Computed values

Calculations on a Ga atom (bonded to 4 O at 1.81 to 1.92 Å) (the 3rd highest in coupling of 6 such) in amorphous oxide of Ga and Zn in the atomic ratio 1:1 (melt-quench model no. 3, without defects) with HSE06 on r²SCAN geometries (remark: such values missed their lab check; a learned potential made the glass) yield a C_Q (e²qQ/h) of ⁷¹Ga of -12.9 MHz.
With HSE06 on r²SCAN geometries, we obtain for a Ga atom (bonded to 5 O at 1.84 to 2.07 Å) in amorphous oxide of In and Ga in the atomic ratio 1:5 (melt-quench model no. 6, without defects) (remark: such values missed their lab check; a learned potential made the glass) a C_Q (e²qQ/h) of ⁷¹Ga of -15.0 MHz.
Calculations on a Ga atom (neighbours O at 1.81, 1.84, 1.86 and 1.90 Å; nearest metal Ga at 2.70 Å; 3.43 Å from the defect) at an O vacancy (charge +2; the missing O was bonded to 1 In and 2 Ga; nearest metals Ga at 2.1 Å, In at 2.1 Å, Ga at 2.2 Å, Ga at 2.6 Å and Ga at 3.4 Å) in amorphous oxide of In and Ga in the atomic ratio 1:2 with r2SCAN meta-GGA (remark: such values missed their lab check; a learned potential made the glass) yield a C_Q (e²qQ/h) of ⁷¹Ga of 29.2 MHz and an electric field gradient asymmetry parameter of 0.29.
With HSE06 on r²SCAN geometries, we obtain for a Ga atom (bonded to 5 O; to 6 O without the defect; 2.70 Å from the defect) at interstitial H (charge -1; as a hydroxyl; nearest metals Ga at 2.4 Å, Ga at 2.5 Å, In at 2.6 Å, Ga at 2.7 Å and In at 2.9 Å) in amorphous In-Ga-Zn oxide (In:Ga:Zn = 2:3:1) (remark: such values missed their lab check; a learned potential made the glass; it may ionize in a larger cell; metals trap two of the electrons, and in HSE06 such forms are almost never as stable as charge +1) a C_Q (e²qQ/h) of ⁷¹Ga of 24.3 MHz.
With r2SCAN meta-GGA, we obtain for a Ga atom (with a share of the trapped electrons; neighbours O at 1.89, 1.90 and 1.90 Å; nearest metal Ga at 2.45 Å; 1.54 Å from the defect) at an O vacancy holding one H (charge -1; as H on metal; the missing O was bonded to 3 Ga; nearest metals Ga at 1.5 Å, Ga at 1.7 Å, Ga at 2.0 Å, Ga at 3.1 Å and Ga at 3.3 Å) in amorphous Ga2O3 (remark: such values missed their lab check; a learned potential made the glass; metals trap two of the electrons) a C_Q (e²qQ/h) of ⁷¹Ga of -24.5 MHz and an electric field gradient asymmetry parameter of 0.34.
With r2SCAN meta-GGA, we obtain for a Ga atom (bonded to 4 O; 3.67 Å from the defect) at an O vacancy holding one H (charge -1; as H on metal; the missing O was bonded to 1 In, 1 Ga and 1 Zn; nearest metals Ga at 1.6 Å, Zn at 1.7 Å, In at 2.5 Å, Zn at 3.2 Å and Ga at 3.2 Å) in non-crystalline In–Ga–Zn oxide with [In]:[Ga]:[Zn] = 1:2:1 (remark: such values missed their lab check; a learned potential made the glass; metals trap two of the electrons, and in HSE06 such forms are almost never as stable as charge +1) a C_Q (e²qQ/h) of ⁷¹Ga of -21.6 MHz and an electric field gradient asymmetry parameter of 0.70.
Calculations on a Ga atom (neighbours O at 1.89, 1.90, 1.92 and 1.92 Å; H at 1.74 Å; nearest metal In at 2.97 Å; 1.74 Å from the defect) at interstitial H (charge -1; as H on metal; nearest metals Ga at 1.7 Å, In at 1.9 Å, Ga at 2.9 Å, Ga at 3.0 Å and In at 3.5 Å) in amorphous In-Ga oxide (In:Ga = 1:1) with HSE06 on r²SCAN geometries (remark: such values missed their lab check; a learned potential made the glass; usually not the lowest form at this charge) yield a C_Q (e²qQ/h) of ⁷¹Ga of 10.2 MHz and an electric field gradient asymmetry parameter of 0.33.
With LAK on r²SCAN geometries, we obtain for a Ga atom (with a share of the trapped electrons; neighbours O at 1.86, 1.94 and 2.00 Å; nearest metal Ga at 2.49 Å; 2.25 Å from the defect) at an O vacancy (charge 0; the missing O was bonded to 3 Ga; nearest metals Ga at 2.2 Å, Ga at 2.3 Å, Ga at 2.3 Å, Zn at 2.8 Å and Ga at 3.1 Å) in non-crystalline In–Ga–Zn oxide with [In]:[Ga]:[Zn] = 1:4:1 (remark: such values missed their lab check; a learned potential made the glass; includes a lasting rearrangement of the glass) a C_Q (e²qQ/h) of ⁷¹Ga of -22.8 MHz and an electric field gradient asymmetry parameter of 0.61.
Calculations on a Ga atom (neighbours O at 1.82, 1.87, 1.94, 1.95 and 2.05 Å; nearest metal Ga at 2.85 Å; 3.02 Å from the defect) at an O vacancy (charge +2; the missing O was bonded to 3 Ga; nearest metals Ga at 2.6 Å, Ga at 2.7 Å, Ga at 2.8 Å, Ga at 3.0 Å and Ga at 3.4 Å) in amorphous oxide of Ga and Zn in the atomic ratio 5:1 with r2SCAN meta-GGA (remark: such values missed their lab check; a learned potential made the glass; the sign means little, as η is near 1) yield a C_Q (e²qQ/h) of ⁷¹Ga of -14.1 MHz and an electric field gradient asymmetry parameter of 0.91.
With r2SCAN meta-GGA, we obtain for a Ga atom (neighbours O at 1.94, 1.95, 1.99 and 2.06 Å; H at 1.61 Å; nearest metal Ga at 2.77 Å; 1.61 Å from the defect) at interstitial H (charge -1; as H on metal; nearest metals Ga at 1.6 Å, Zn at 2.1 Å, Ga at 2.3 Å, Ga at 2.9 Å and Ga at 3.1 Å) in amorphous oxide of Ga and Zn in the atomic ratio 2:1 (remark: such values missed their lab check; a learned potential made the glass; usually not the lowest form at this charge; includes a lasting rearrangement of the glass) a C_Q (e²qQ/h) of ⁷¹Ga of 36.0 MHz and an electric field gradient asymmetry parameter of 0.65.
Calculations on a Ga atom (bonded to 5 O; 2.98 Å from the defect) at an O vacancy holding one H (charge -1; as H on metal; the missing O was bonded to 2 In and 1 Ga; nearest metals Ga at 1.9 Å, In at 2.1 Å, In at 2.3 Å, In at 3.2 Å and Ga at 3.3 Å) in amorphous In-Ga oxide (In:Ga = 2:1) with LAK on r²SCAN geometries (remark: such values missed their lab check; a learned potential made the glass; metals trap two of the electrons, and in HSE06 such forms are almost never as stable as charge +1) yield a C_Q (e²qQ/h) of ⁷¹Ga of 9.5 MHz.
With LAK on r²SCAN geometries, we obtain for a Ga atom (bonded to 4 O; 3.25 Å from the defect) at an O vacancy holding one H (charge +1; as H on metal; the missing O was bonded to 1 Ga and 3 Zn; nearest metals Zn at 1.7 Å, Zn at 2.3 Å, Zn at 2.5 Å, Zn at 2.6 Å and Ga at 3.3 Å) in amorphous oxide of Ga and Zn in the atomic ratio 1:2 (remark: such values missed their lab check; a learned potential made the glass; includes a lasting rearrangement of the glass) a C_Q (e²qQ/h) of ⁷¹Ga of -21.9 MHz.
With r2SCAN meta-GGA, we obtain for a Ga atom (bonded to 4 O; 3.55 Å from the defect) at interstitial H (charge -1; as a hydroxyl; nearest metals Zn at 2.4 Å, Zn at 2.5 Å, In at 2.7 Å, In at 2.9 Å and In at 3.0 Å) in non-crystalline In–Ga–Zn oxide with [In]:[Ga]:[Zn] = 2:1:2 (remark: such values missed their lab check; a learned potential made the glass; it may ionize in a larger cell; metals trap two of the electrons, and in HSE06 such forms are almost never as stable as charge +1; includes a lasting rearrangement of the glass) a C_Q (e²qQ/h) of ⁷¹Ga of 19.4 MHz and an electric field gradient asymmetry parameter of 0.31.
Calculations on a Ga atom (bonded to 4 O; 3.96 Å from the defect) at an O vacancy holding one H (charge +1; as H on metal; the missing O was bonded to 4 Zn; nearest metals Zn at 2.0 Å, Zn at 2.0 Å, Zn at 2.9 Å, Zn at 2.9 Å and Zn at 3.3 Å) in non-crystalline In–Ga–Zn oxide with [In]:[Ga]:[Zn] = 1:3:6 with HSE06 on r²SCAN geometries (remark: such values missed their lab check; a learned potential made the glass; the sign means little, as η is near 1) yield a C_Q (e²qQ/h) of ⁷¹Ga of 10.2 MHz.